Calculated properties

GGA-PBEsol gives triclinic Zn6Se2TeS3 in P1 a mean distance from S to its 4 nearest neighbours of 2.340 Å.
HSE predicts that orthorhombic HgZn3SeTeS2 in Pmm2 has a mean distance from S to its 4 nearest neighbours of 2.437 Å.